## Ba4Br2PdPt (space group P2/m, no. 10)
r²SCAN+SOC results
DOS within ~0.4 eV of EF: 0.524 states/eV per atom

## Fe4P2Sc (space group P42/mnm, no. 136)
HSE06 results
DOS within ~0.4 eV of EF: 0.274 states/eV per atom
spin polarisation near the Fermi level: -40.49 %
maximum local spin moment: 2.963 Bohr magnetons

## Mo7Nb (space group R-3m, no. 166), neutral vacancy on the molybdenum sublattice (VMo) (site 3 of 3), 32-atom simulation cell
r2SCAN results
DOS within ~0.4 eV of EF: 0.589 states/eV per atom

## Bi3OSe3 (space group P63/m, no. 176), neutral vacancy on the bismuth sublattice (VBi), 28-atom simulation cell
r²SCAN+SOC results
remark: doubtful
DOS within ~0.4 eV of EF: 0.197 states/eV per atom

## Au5Al (space group P-62m)
LDA results
DOS within ~0.4 eV of EF: 0.275 states/eV per atom

## Ca2Ge3Ir4Zn (space group P-4m2, no. 115)
LDA results
DOS within ~0.4 eV of EF: 0.374 states/eV per atom

## Ag2In (space group P-62m), Cd substituting for In (site 1 of 2), 16.7% Cd
HSE03 results
remark: doubtful: the k-mesh, or the interpolation on it, may be too coarse
DOS within ~0.4 eV of EF: 0.211 states/eV per atom

## Ti2Ru3Ir3Al4 (space group Imm2), Rh substituting for Ir (next to 6 Al, 4 Ir, 2 Ru and 2 Ti), 1 in 6
PBEsol results
DOS within ~0.4 eV of EF: 0.281 states/eV per atom

## CaCo2BP (space group I4mm), Fe substituting for Co, 1 in 10
optPBE-vdW results
DOS within ~0.4 eV of EF: 0.453 states/eV per atom

## Hf9O3Re4 (space group P63/mmc, no. 194), neutral antisite hafnium on the rhenium sublattice (HfRe) (next to 6 Hf and 6 Re), 32-atom simulation cell
r2SCAN results
DOS within ~0.4 eV of EF: 0.544 states/eV per atom

## Ga2HfTi2 (space group P4/mbm, no. 127)
AM05 results
DOS within ~0.4 eV of EF: 0.991 states/eV per atom

## Nb5O8Sr (space group P4/m, no. 83)
r²SCAN+SOC results
DOS within ~0.4 eV of EF: 0.166 states/eV per atom